Simulation summary

[r²SCAN] orthorhombic Ba1 O3 Sn2 (Cmcm, No. 63): band-gap shift per unit pressure = -54.8 meV/GPa, theoretical bandgap volume deformation potential α_V = 2.47 eV, theoretical dE_g^dir/d ln V = 2.89 eV, B = 45.0 GPa
[r2SCAN+rVV10] trigonal Al2 La6 Se14 Si1 (P3, No. 143): band-gap shift per unit pressure = -38.1 meV/GPa, theoretical bandgap volume deformation potential α_V = 2.11 eV, theoretical dE_g^dir/d ln V = 1.09 eV, B = 55.5 GPa
[r²SCAN] cubic Mo1 Na2 O4 (Fd-3m, No. 227): band-gap shift per unit pressure = 15.6 meV/GPa, theoretical bandgap volume deformation potential α_V = -0.94 eV, theoretical dE_g^dir/d ln V = -0.97 eV, B = 59.8 GPa
[r2SCAN+rVV10] orthorhombic Ag1 Ca1 La1 Se1 Te2 (Cmcm, No. 63): band-gap shift per unit pressure = -47.1 meV/GPa, theoretical bandgap volume deformation potential α_V = 2.15 eV, theoretical dE_g^dir/d ln V = 1.52 eV, B = 45.7 GPa
[r²SCAN] trigonal Ag1 Al1 F6 Mg1 (P-31c, No. 163): band-gap shift per unit pressure = -26.7 meV/GPa, theoretical bandgap volume deformation potential α_V = 1.44 eV, theoretical dE_g^dir/d ln V = 1.44 eV, B = 53.7 GPa
[r²SCAN] Li6Y(BO3)3 (P21/c): band-gap shift per unit pressure = 50.4 meV/GPa, theoretical bandgap volume deformation potential α_V = -4.22 eV, theoretical dE_g^dir/d ln V = -4.22 eV, B = 83.7 GPa
[r2SCAN+rVV10] orthorhombic As3 Ca4 (Pbam, No. 55): band-gap shift per unit pressure = -45.4 meV/GPa, theoretical bandgap volume deformation potential α_V = 2.06 eV, theoretical dE_g^dir/d ln V = 1.35 eV, B = 45.4 GPa
[r²SCAN] rhombohedral H1 K1 N1 O2 P1 (R-3, No. 148): band-gap shift per unit pressure = 124 meV/GPa, theoretical bandgap volume deformation potential α_V = -4.43 eV, theoretical dE_g^dir/d ln V = -4.57 eV, B = 35.7 GPa